Computed values

According to DFT-PBEsol, NiPt in Pm-3m, no. 221 (remark: doubtful: it includes the strain energy of another functional's geometry) has an energy relative to the P2 phase of 45.99 meV per atom.
According to AM05, ordered Sn$_{0.5}$Ge$_{0.5}$ in P6$_{3}$mc, no. 186 has an energy relative to the P2 phase of -63.92 meV per atom.